HSE06 run on monoclinic HfO2 (P2_1/c, #14), V_O–Lu_Hf complex, on the O site with 3 Hf neighbours at a mean 2.08 Å, net spin 0 μB at charge -1 and 1 μB at charge -2 (remark: the pair isn't bound at some charges; such barriers missed their lab check, and real ones can be far lower) finished: classical capture barrier from the configuration-coordinate curves (electron capture at charge -1) = 0.14 eV
HISS run on β-Ga2O3 (C2/m, #12), point defect S_O, on the O site with 3 Ga neighbours at a mean 1.91 Å, net spin 0 μB at charge +4 and 1 μB at charge +3, in a metastable form at charge +4 (remark: it has rearranged away from the named sites; the same atoms are lower as another defect; a lower electronic state was found; one charge is never the lowest (negative U); one vibration describes it poorly; from an extrapolated curve; such barriers missed their lab check, and real ones can be far lower) finished: classical capture barrier from the configuration-coordinate curves (electron capture at charge +4) = 0.00 eV, Marcus capture barrier (electron capture at charge +4) = 0.01 eV